Computed values

Q: What does DFT-PBE give for an atomically thin sheet of AgP2BiS6 (remark: doubtful)?
A: The electron affinity is 4.18 eV.